TiMn7Ge4 [C2/m] | DFT (LDA) (remark: doubtful: it includes the strain energy of another functional's geometry) | energy of mixing from Mn2Ge and Ti2Ge in the I4/mmm structure -8.855 meV/atom